At the DFT (LDA) level, ZnPd5Al4 (P4/mmm) shows a density of states within about 0.2 eV of the Fermi level of 0.323 states/eV per atom.

According to PBEsol+SOC, Mg2Pt3As (R-3m) has a density of states within about 0.2 eV of the Fermi level of 0.351 states/eV per atom.

According to DFT (r2SCAN), CoB (Pnma) ((001) biaxial strain, ε = +1.6%) has a density of states within about 0.2 eV of the Fermi level of 0.239 states/eV per atom, an energy relative to the unstrained cell of 6.265 meV/atom and a mean in-plane stress, positive in tension of 7.891 GPa.

At the hybrid DFT (HSE06) level, NbAsS (Immm) (+3% [001] uniaxial strain) shows a density of states within about 0.2 eV of the Fermi level of 0.537 states/eV per atom, an energy relative to the unstrained cell of 6.794 meV/atom and a uniaxial stress, positive in tension of 4.804 GPa.

At the M11-L level, TaMo8 (I4/mmm) (at 4.5 GPa) shows a density of states within about 0.2 eV of the Fermi level of 0.449 states/eV per atom.

At the hybrid DFT (HSE06) level, TiMoCo2 (Cmmm) shows a density of states within about 0.2 eV of the Fermi level of 0.724 states/eV per atom and a mean Fermi velocity of 4.707 10⁵ m/s.

At the BLYP level, Co2RhAl3 (Cmmm) (with the lattice vectors of Ru2RhAl3) shows a density of states within about 0.2 eV of the Fermi level of 0.628 states/eV per atom.

According to WC, CrSi2 (P4/mmm) (remark: not the ground state) has a density of states within about 0.2 eV of the Fermi level of 0.526 states/eV per atom, a mean Fermi velocity of 3.505 10⁵ m/s, a spin polarisation near the Fermi level of -23.95 % and a largest spin moment on one atom of 1.522 μB.

According to DFT (PBEsol), RuCoAl (Cmcm) has a density of states within about 0.2 eV of the Fermi level of 0.914 states/eV per atom, a spin polarisation near the Fermi level of -15.52 % and a largest spin moment on one atom of 1.545 μB.

At the r2SCAN+rVV10 level, MoP2 (Cmc2_1) (+2% biaxial strain in (100), no Poisson relaxation) shows a density of states within about 0.2 eV of the Fermi level of 0.157 states/eV per atom, an energy relative to the unstrained cell of 16.39 meV/atom and a mean in-plane stress, positive in tension of 8.574 GPa.

According to DFT (r2SCAN), CuSc2ZrO (P4/mmm) has a density of states within about 0.2 eV of the Fermi level of 0.477 states/eV per atom, a Drude plasma energy (mean over directions) of 3.270 eV, a Drude plasma energy (in the basal plane) of 2.646 eV, a Drude plasma energy (along c) of 4.252 eV, a resistivity times mean free path, ρλ (mean over directions) of 18.34 10⁻¹⁶ Ω m² and a resistivity times mean free path, ρλ (in the basal plane) of 26.04 10⁻¹⁶ Ω m².

At the DFT (r2SCAN) level, HgBe3S2Te2 (R3m) shows a density of states within about 0.2 eV of the Fermi level of 0.186 states/eV per atom.

At the optPBE-vdW level, Mo2RhNi (I4/mmm) (remark: doubtful: the average over energy may be far from the value at the Fermi level itself, and can even change the other way) shows a density of states within about 0.2 eV of the Fermi level of 1.011 states/eV per atom and a mean Fermi velocity of 3.541 10⁵ m/s.

According to MN15-L, Pt2CdCu (P4/mmm) has a density of states within about 0.2 eV of the Fermi level of 0.358 states/eV per atom and a mean Fermi velocity of 8.264 10⁵ m/s.

According to HSE12, Y2Al2Se (R-3m) (with the lattice vectors of Y2Ga2Se) has a density of states within about 0.2 eV of the Fermi level of 0.237 states/eV per atom.

According to optB86b-vdW, LaPd2Sn (R-3m) has a density of states within about 0.2 eV of the Fermi level of 0.658 states/eV per atom and a mean Fermi velocity of 5.206 10⁵ m/s.

At the DFT (LDA) level, TiTaWGa (F-43m) (remark: doubtful: the average over energy may be far from the value at the Fermi level itself, and can even change the other way) shows a density of states within about 0.2 eV of the Fermi level of 0.381 states/eV per atom.

According to WC, V4NiPd (Cmmm) ((001) biaxial strain, ε = +3%) has a density of states within about 0.2 eV of the Fermi level of 1.131 states/eV per atom.

According to SCAN, In2AsSb (P4/nmm) has a density of states within about 0.2 eV of the Fermi level of 0.375 states/eV per atom.

At the DFT (r2SCAN) level, Ta7Pt (I4/mmm) shows a density of states within about 0.2 eV of the Fermi level of 0.675 states/eV per atom.

At the hybrid DFT (HSE06) level, Al5N3P2 (R-3m) shows a density of states within about 0.2 eV of the Fermi level of 0.144 states/eV per atom.

According to r2SCAN+SOC, RhPtSi (F-43m) has a density of states within about 0.2 eV of the Fermi level of 0.321 states/eV per atom.

At the DFT (PBEsol) level, Ge5Si2C (P3m1) (uniaxially strained by +1.5% along [11-20], zero transverse strain) shows a density of states within about 0.2 eV of the Fermi level of 0.085 states/eV per atom, an energy relative to the unstrained cell of 1.968 meV/atom and a uniaxial stress, positive in tension of 2.187 GPa.

At the PBEsol+D3(BJ) level, SrMgSn2Al (I-4m2) shows a density of states within about 0.2 eV of the Fermi level of 0.319 states/eV per atom.

According to r2SCAN+SOC, Pt3Zn (I4/mmm) (with the lattice vectors of Ir3Zn) has a density of states within about 0.2 eV of the Fermi level of 0.873 states/eV per atom and a mean Fermi velocity of 2.536 10⁵ m/s.

According to DFT (PBEsol), ScRh2NiB (P4/mmm) ((110) biaxial strain, ε = -3%) has a density of states within about 0.2 eV of the Fermi level of 0.059 states/eV per atom, an energy relative to the unstrained cell of 26.21 meV/atom and a mean in-plane stress, positive in tension of -11.16 GPa.

According to hybrid DFT (HSE06), Co2GaGe (Fm-3m) ((001) biaxial strain, ε = +4.5%) has a density of states within about 0.2 eV of the Fermi level of 0.281 states/eV per atom, a spin polarisation near the Fermi level of -29.36 %, a largest spin moment on one atom of 1.152 μB, an energy relative to the unstrained cell of 36.99 meV/atom and a mean in-plane stress, positive in tension of 10.14 GPa.

At the DFT (PBEsol) level, tetragonal YSi2 ((001) biaxial strain, ε = +0.5%) shows a density of states within about 0.2 eV of the Fermi level of 0.424 states/eV per atom, an energy relative to the unstrained cell of 0.121 meV/atom and a mean in-plane stress, positive in tension of 0.392 GPa.

According to DFT (LDA), CuZnAs (P6_3mc) (+2.4% biaxial strain in (11-20), no Poisson relaxation) has a density of states within about 0.2 eV of the Fermi level of 0.125 states/eV per atom, an energy relative to the unstrained cell of 10.64 meV/atom and a mean in-plane stress, positive in tension of 3.870 GPa.

According to DFT (PBEsol), LaY2NC2 (P-3m1) has a density of states within about 0.2 eV of the Fermi level of 1.099 states/eV per atom.

According to DFT (r2SCAN), PdGeTe4 (P2/m) has a density of states within about 0.2 eV of the Fermi level of 0.496 states/eV per atom.

According to r2SCAN-L, Zr6In2N (Fm-3m) (with the lattice vectors of Ti6In2N) has a density of states within about 0.2 eV of the Fermi level of 0.911 states/eV per atom.